DFT results

compound; space group; system; theory; elastic strain energy [meV/atom]; average of the two in-plane principal stresses (tension taken as positive) [GPa]
MgCu₂SiS₄; Pmn2₁, No. 31; (010)-plane biaxial strain: -1.2%; r2SCAN meta-GGA; 2.266; -1.628